First-principles data

compound & symmetry & system & method & remark & result \\
\hline
F-43m GaP containing 7.7×10²⁰ cm⁻³ of Cd_Ga defects (3.12% of Ga sites) & - & periodic array of neutral dopants, at the undoped r2SCAN lattice, no spin-orbit coupling & HSE06 on r²SCAN geometries & this method missed its lab check & calculated Δ(E$_C$ − E$_V$) of the pristine host with the same density p of jellium-compensated holes 0.001 eV; hole optical mass in the jellium-doped pure host at equal carrier density 0.449 m_e; unscreened plasma energy of the undoped host at the same hole concentration with a jellium background 1.54 eV \\
monoclinic hafnia & P2$_1$/c & Lu-S pair (Lu$_\text{Hf}$–S$_\text{O}$), charge +3, at a 3-fold site of O, C1 symmetry & PBEsol at r²SCAN's lattice & - & ⟨d(S–O)⟩ over 2 O neighbors of the defect S 1.600 Å \\